DFT results

DFT-PBEsol run on europium lithium phosphide EuLi₄P₃ in #123 finished: lowest ω_opt(Γ) (< 0 if imaginary) = 88.97 1/cm
DFT-PBEsol run on intermetallic MnFe₅Al₄ in #123 (remark: doubtful) finished: electronic density of states near the Fermi level (within about 0.2 eV) = 1.116 states/eV per atom, spin polarization near the Fermi level = 32.51 %, largest on-site spin moment = 1.854 μ_B, E_MCA (positive: easy axis, negative: easy plane) = -0.010 meV/atom, magneto-crystalline anisotropy energy (MAE) per volume (positive values favour an easy axis) = -0.146 MJ/m³, atomic orbital magnetic moment (most magnetic element) = 0.013 μ_B
DFT-r2SCAN run on zinc-blende magnesium selenide in #216 finished: median optical excitation energy = 6.854 eV
DFT-PBEsol run on intermetallic TiNb₂Ga₃ in #65, lattice parameters set to TiV₂Ga₃ values finished: electronic density of states near the Fermi level (within about 0.2 eV) = 0.349 states/eV per atom, Voigt–Reuss–Hill shear modulus = 77.73 GPa, VRH Young's modulus = 210.5 GPa, Poisson's ratio from the Hill-averaged bulk and shear moduli = 0.354, polycrystalline P-wave velocity = 6.267 km s⁻¹, polycrystalline shear wave velocity = 2.979 km s⁻¹
DFT-PBEsol run on calcium rhodium selenide CaRhSe₃ in #63 finished: electronic density of states near the Fermi level (within about 0.2 eV) = 0.460 states/eV per atom
r2SCAN+D3(BJ)-ATM run on C₇H₄I₂Se in #11 (remark: doubtful) finished: harmonic average of the effective mass of holes over crystal directions = 1.502 m0
DFT-PBEsol run on GeSi8C in Cm finished: lattice constant a = 19.34 Å, b-axis lattice constant = 3.685 Å, unit cell dimension c = 5.218 Å, crystallographic density Dx = 2.869 g cm⁻³, mean nearest-neighbour distance = 2.179 Å, ∠(a, c) of the conventional cell = 105.6 deg
DFT (LDA) run on InAlAs2 in P3m1 finished: V/N = 24.7 Å3/atom
DFT-r2SCAN run on tungsten titanium nitride W₅TiN₆ in #156 finished: electronic density of states near the Fermi level (within about 0.4 eV) = 0.557 states/eV per atom
DFT-r2SCAN run on Cd3Hg2SSe4 in R3m, +2% uniaxial strain along [0001], other dimensions held finished: elastic strain energy = 2.607 meV/atom, σ (uniaxial, tension positive) = 1.624 GPa
DFT-PBEsol run on MnZn₃Te₂Se₂ in #35 (remark: not the ground state) finished: lowest ω_opt(Γ) (< 0 if imaginary) = 52.70 1/cm
TM run on strontium scandium zirconium oxide Sr₃Sc₂ZrO₉ in #164 finished: electronic density of states near the Fermi level (within about 0.4 eV) = 0.727 states/eV per atom
PBEsol+SOC run on Ti2Co3Al in P4/mmm finished: magnetization M = 0.31 μB per atom
DFT-HSE06 run on potassium sodium strontium chloride KNaSr₂Cl₆ in #146, uniaxial strain ∥ [112̄0]: +1.5% finished: V/N = 31.8 Å3/atom
DFT-PBEsol run on CdBe₄S₃Te₂ in #44 finished: crystallographic density Dx = 4.355 g cm⁻³, mean nearest-neighbour distance = 2.242 Å, lattice constant a = 3.722 Å, b-axis lattice constant = 3.774 Å, unit cell dimension c = 27.14 Å, mean Be-site bond distance (CN = 4) = 2.251 Å
SevenNet-l3i5 (machine-learned potential) run on cerium zinc germanide CeZnGe in #194 finished: B0 = 66 GPa
AM05 run on intermetallic La₂HfSn₂ in #71 (remark: doubtful: it includes the strain energy of another functional's geometry) finished: formation energy = -0.54 eV/atom
MACE-MPA-0 (machine-learned potential) run on vanadium titanium silicide VTiSi₄ in #22, biaxial ε∥ = -3%, (001) plane finished: elastic strain energy = 27.40 meV/atom, ⟨σ∥⟩ (tension positive) = -11.99 GPa
DFT (LDA) run on Ba₂SbTaO₆ in #148, at 6 gigapascals finished: calculated lowest direct band-gap energy E_dir = 1.528 eV
rVV10 run on intermetallic Pu₄BiPb₃ in #221 (remark: not the ground state) finished: electronic density of states near the Fermi level (within about 0.2 eV) = 3.905 states/eV per atom, spin polarization near the Fermi level = 67.47 %, C11 = 117.4 GPa, C12 = 5.89 GPa, C44 = -5.07 GPa, largest on-site spin moment = 5.110 μ_B
DFT (LDA) run on Ga₆AlN₂P₅ in #8 (remark: doubtful: it includes the strain energy of another functional's geometry) finished: formation energy = -0.46 eV/atom
DFT-PBEsol run on ruthenium cobalt silicide RuCoSi in #129, biaxial ε∥ = +3%, (001) plane finished: electronic density of states near the Fermi level (within about 0.2 eV) = 1.078 states/eV per atom, spin polarization near the Fermi level = 15.18 %, largest on-site spin moment = 0.556 μ_B, ⟨σ∥⟩ (tension positive) = 9.452 GPa
TM run on cesium thallium chloride Cs₂TlCl₅ in #107 finished: calculated lowest direct band-gap energy E_dir = 2.469 eV
HSE12 run on intermetallic AgCu₂In₅ in #8, biaxial ε∥ = -0.8%, (001) plane finished: calculated band-gap energy = 0.00 eV